Computed values

We ran DFT (r2SCAN) on SrMoO3(SeO3) (P-1, triclinic) and found that its electron mass (along b) is 0.82 m_e. When Ag3(NO3)2(N3) (Cmc21, orthorhombic) is calculated with DFT (r2SCAN), the electron mass (along c) is 1.1 m_e, the electron mass (along b) is 2.7 m_e and the electron mass (along a) is 16 m_e. We ran DFT (r2SCAN) on ThAg2P2 (P-3m1) and found that its electron mass (in the ab plane) is 1.0 m_e and its electron mass (along c) is 0.51 m_e. We ran DFT (r2SCAN) on RbLi2(BH4)3 (P6222, hexagonal) and found that its electron mass (in the ab plane) is 0.52 m_e and its electron mass (along c) is 0.61 m_e. When FrK2Ag3Bi2 (R-3m, rhombohedral) is calculated with r2SCAN+rVV10, the electron mass (in the ab plane) is 0.19 m_e and the electron mass (along c) is 0.55 m_e. When ordered Mg0.5Hg0.5Se0.5S0.5 (R3m, rhombohedral) is calculated with r2SCAN+rVV10, the electron mass (in the ab plane) is 0.098 m_e and the electron mass (along c) is 0.16 m_e. We ran r2SCAN+U+rVV10 on MgNiBr4 (R-3m, rhombohedral) and found that its electron mass (in the ab plane) is 2.2 m_e. When C16H28N2NiO10S4 (P-1) is calculated with r2SCAN+rVV10, the electron mass (at 9° from a) is 0.66 m_e and the electron mass (at 19° from the normal to the ac plane) is 2.6 m_e.